First-principles data

Formula & Space group & Method & Remark & Energy of mixing from Ti3Rh4Pd and Ti3Rh4Ni in the P4/mmm structure [meV/atom] \\
\hline
Ti₆Rh₈NiPd & #139 & DFT (LDA) & doubtful: it includes the strain energy of another functional's geometry & -3.920 \\